Calculated properties

1. Cs2PdH2 (Pnnm), (001) surface, 16.3 Å film: mTASK (remark: doubtful: the result may have an error that comes from the set-up or the analysis) computed bandgap 2.31 eV
2. Ti3WCu2 (P4/mmm), Pd substituting for Cu, 25% Pd: DFT-LDA mean density of states in a window of roughly ±0.4 eV centred on E_F 1.046 states/eV per atom
3. ScSbSe2Te (Cm): rVV10 V/N 28.4 Å3/atom
4. Sc7In (Fm-3m), neutral In-on-Sc antisite (next to 2 In and 10 Sc), 32-atom cell, Sc-rich: rMS-RPBEl (remark: doubtful: it includes the strain energy of another functional's geometry) ΔE_f 0.06 eV